| Formula | Space group | Theory | Remark | B$_{0}$ [GPa] |
|---|---|---|---|---|
| Ru$_{2}$CoCuAl$_{2}$ | P4/mmm, tetragonal | SevenNet-0 (machine-learned potential) | - | 212 |
| Rh$_{2}$NiGe | Fm-3m, cubic | MACE-MPA-0 (machine-learned potential) | - | 227 |
| CsSrBiBr$_{6}$ | P312, trigonal | PET-OMAD-S+D3(BJ) (machine-learned potential) | doubtful: it relaxed to a cell whose proportions differ from the given one's by over 8% | 14 |
| Fe$_{8}$Pt$_{6}$CoPd | P-1, triclinic | PET-OMat-S (machine-learned potential) | - | 176 |
| Ca$_{2}$NiO$_{4}$ | Fd-3m, cubic | MACE-MPA-0 (machine-learned potential) | - | 103 |
| V$_{2}$MnSn$_{3}$Si$_{3}$ | C2, monoclinic | PET-OMat-S (machine-learned potential) | - | 116 |
| MgZn$_{2}$CdO$_{4}$ | Pmmm, orthorhombic | DFT-PBEsol | - | 167 |
| TlSbTe$_{2}$ | C2/m, monoclinic | SevenNet-l3i5 (machine-learned potential) | - | 28 |